Simulation summary

- amorphous form of InGaZnO4, Ga atom (bonded to 4 O; 3.41 Å from the defect) at interstitial H (charge -1; as H on metal; nearest metals In at 1.9 Å, Ga at 2.0 Å, Zn at 2.6 Å, Ga at 3.1 Å and Zn at 3.4 Å): LAK on r²SCAN geometries (remark: such values missed their lab check; a learned potential made the glass; usually not the lowest form at this charge; the sign means little, as η is near 1) ⁷¹Ga NMR quadrupolar coupling parameter C_Q -15.7 MHz
- a-InGaZnO (In:Ga:Zn = 1:3:2), Ga atom (with a share of the trapped electrons; neighbours O at 1.92, 1.93 and 1.99 Å; nearest metal Zn at 2.52 Å; 1.44 Å from the defect) at an O vacancy (charge 0; the missing O was bonded to 1 In, 1 Ga and 1 Zn; nearest metals Ga at 1.4 Å, Zn at 1.6 Å, In at 2.4 Å, Ga at 3.1 Å and In at 3.4 Å): HSE06 on r²SCAN geometries (remark: such values missed their lab check; a learned potential made the glass; the sign means little, as η is near 1) ⁷¹Ga NMR quadrupolar coupling parameter C_Q -16.4 MHz, η (EFG) 0.89
- amorphous In-Ga mixed oxide with a molar In-to-Ga ratio of 1:5, Ga atom (bonded to 5 O at 1.86 to 2.09 Å), pristine, quenched model 1: HSE06 on r²SCAN geometries (remark: such values missed their lab check; a learned potential made the glass) ⁷¹Ga NMR quadrupolar coupling parameter C_Q 20.1 MHz
- amorphous form of Ga2O3, Ga atom (bonded to 4 O; 3.94 Å from the defect) at an O vacancy holding one H (charge +1; as H on metal; the missing O was bonded to 3 Ga; nearest metals Ga at 1.8 Å, Ga at 2.0 Å, Ga at 2.9 Å, Ga at 3.0 Å and Ga at 3.4 Å): HSE06 on r²SCAN geometries (remark: such values missed their lab check; a learned potential made the glass) ⁷¹Ga NMR quadrupolar coupling parameter C_Q 25.3 MHz